First-principles data

SevenNet-l3i5 (machine-learned potential) run on monoclinic CuRhF6 [C2/m, no. 12], C2/m configuration, 33% heteroatomic pairs (remark: doubtful: it includes the strain energy of another functional's geometry) finished: energy relative to the C2/m order with 100% unlike pairs = 20.21 meV/atom
r2SCAN run on monoclinic Sn2CdMgCs4 [C2/m, no. 12], C2/m configuration, 33% heteroatomic pairs finished: energy relative to the C2/m order with 100% unlike pairs = -0.064 meV/atom
HSE06 run on monoclinic Sn2ZnCdK4 [C2/m, no. 12], C2/m configuration, 33% heteroatomic pairs (remark: doubtful: it includes the strain energy of another functional's geometry) finished: energy relative to the C2/m order with 100% unlike pairs = -1.687 meV/atom